Calculated properties

DFT (PBEsol) gives Mg1 O4 Zn3 (space group P4̄m2) ((001) biaxial strain, ε = +3%) a strain energy Es of 5.723 meV per atom and a mean biaxial stress (tension positive) of 2.532 GPa. PET-MAD-S 1.6 (machine-learned potential) predicts that Sn3Ge5 (space group P-4m2) (-0.75% biaxial strain in the (110) plane) has a strain energy Es of 0.795 meV per atom and a mean biaxial stress (tension positive) of -0.592 GPa. r2SCAN meta-GGA gives Pd1 Rb2 S2 (space group Immm) (uniaxial [100] strain of -0.5%) a strain energy Es of 0.191 meV per atom and a uniaxial tensile stress (negative in compression) of -0.464 GPa. PBEsol+D3 gives Ga2 In1 P3 (space group I4̄m2) ((001) biaxial strain, ε = +2.4%) a strain energy Es of 8.549 meV per atom and a mean biaxial stress (tension positive) of 2.579 GPa. DFT (PBEsol) gives Al1 Ga1 In4 N6 (space group Pm) (uniaxial [100] strain of +2%) a strain energy Es of 3.142 meV per atom and a uniaxial tensile stress (negative in compression) of 3.693 GPa. MACE-MPA-0 (machine-learned potential) gives Cd1 Hg1 S1 Te1 (space group R3m) ((101̄0) in-plane biaxial strain of -3.6%, no out-of-plane cell relaxation) a strain energy Es of 24.66 meV per atom and a mean biaxial stress (tension positive) of -3.689 GPa. Stillinger-Weber (force field) gives Cd1 Se2 Te2 Zn3 (space group Pm) ((010) in-plane biaxial strain of -3.6%, no out-of-plane cell relaxation) a strain energy Es of 35.52 meV per atom and a mean biaxial stress (tension positive) of -6.468 GPa. WC predicts that Mg1 O2 Zn1 (space group I4₁/amd) ((001) in-plane biaxial strain of -2.25%, no out-of-plane cell relaxation) has a strain energy Es of 13.25 meV per atom and a mean biaxial stress (tension positive) of -10.27 GPa. MACE-MPA-0 (machine-learned potential) gives B4 Nb3 (space group Immm) ((100) biaxial strain, ε = -0.8%) a strain energy Es of 2.624 meV per atom and a mean biaxial stress (tension positive) of -5.025 GPa. r2SCAN meta-GGA predicts that Ge3 Pb1 Si3 Sn1 (space group Pm) ((001) biaxial strain, ε = +1.6%) has a strain energy Es of 5.796 meV per atom and a mean biaxial stress (tension positive) of 2.181 GPa. HSEsol gives Ge5 Sn1 (space group Imm2) ((010) biaxial strain, ε = +1.5%) a strain energy Es of 5.375 meV per atom and a mean biaxial stress (tension positive) of 2.312 GPa. HISS predicts that Ga1 In3 Sc4 Sr4 (space group I4mm) (uniaxial [110] strain of -2%) has a strain energy Es of 2.986 meV per atom and a uniaxial tensile stress (negative in compression) of -1.476 GPa. Tersoff (force field) gives β-cristobalite SiO2 (space group I-42d) (+3% biaxial strain in the (100) plane) a strain energy Es of 12.84 meV per atom and a mean biaxial stress (tension positive) of 4.263 GPa. DFT (PBEsol) predicts that Ge5 N8 Si1 (space group F4̄3m) ((111) biaxial strain, ε = +0.75%) has a strain energy Es of 2.075 meV per atom and a mean biaxial stress (tension positive) of 4.515 GPa. DFT-LDA predicts that K1 S2 Y1 (space group R3̄m) ((112̄0) biaxial strain, ε = +2%) has a strain energy Es of 6.057 meV per atom and a mean biaxial stress (tension positive) of 2.011 GPa. r2SCAN meta-GGA predicts that Mg3 S2 Se4 Zn3 (space group Cm) (uniaxial [010] strain of -1%) has a strain energy Es of 0.494 meV per atom and a uniaxial tensile stress (negative in compression) of -0.683 GPa. HSE06 hybrid DFT gives Bi1 Co1 S1 (space group Pmn2₁) ((010) biaxial strain, ε = +0.75%) a strain energy Es of 1.350 meV per atom and a mean biaxial stress (tension positive) of 1.576 GPa. r2SCAN meta-GGA gives Cd2 Mg1 S5 Zn2 (space group Imm2) ((001) biaxial strain, ε = +1%) a strain energy Es of 0.894 meV per atom and a mean biaxial stress (tension positive) of 0.631 GPa. r2SCAN meta-GGA predicts that Ge2 Si1 (space group P3̄m1) ((0001) biaxial strain, ε = -1.5%) has a strain energy Es of 6.649 meV per atom and a mean biaxial stress (tension positive) of -3.168 GPa. r2SCAN meta-GGA predicts that Be1 Hg1 S4 Zn2 (space group R3m) (uniaxial [11̄00] strain of -0.75%) has a strain energy Es of 0.268 meV per atom and a uniaxial tensile stress (negative in compression) of -0.587 GPa. EAM (force field) predicts that Al1 Cu1 Ni1 Zr1 (space group F4̄3m) ((001) biaxial strain, ε = -0.75%) has a strain energy Es of -0.124 meV per atom and a mean biaxial stress (tension positive) of 0.191 GPa. PET-OMAD-S (machine-learned potential) gives Li (space group Im3̄m) (uniaxial [001] strain of +1.2%) a strain energy Es of 0.032 meV per atom and a uniaxial tensile stress (negative in compression) of 0.019 GPa. GFN1-xTB (tight binding) gives 1T-PtS₂ (space group P3̄m1) (applied [11̄00]–[0001] shear of +1.12%) (remark: doubtful: it relaxed to a cell whose proportions differ from the given one's by over 8%) a strain energy Es of -49.40 meV per atom and a shear stress component of 0.678 GPa. r2SCAN meta-GGA gives Al1 Ga2 N2 P1 (space group Imm2) ((100) in-plane biaxial strain of +1.5%, no out-of-plane cell relaxation) a strain energy Es of 6.942 meV per atom and a mean biaxial stress (tension positive) of 5.360 GPa.